HSE06 on r2SCAN geometries predicts that an O atom (bonded to 1 Ga and 3 Zn; to 1 Ga and 2 Zn without the defect; 3.09 Å from the defect) at an O vacancy holding two H (charge 0; as two H on metals; the missing O was bonded to 2 Ga and 1 Zn; nearest metals Ga at 1.9 Å, Zn at 2.1 Å, Ga at 2.5 Å, Ga at 3.1 Å and Zn at 3.4 Å) in glassy InGaZnO4 (remark: such values missed their lab check; a learned potential made the glass) has a ¹⁷O C_Q of 3.47 MHz.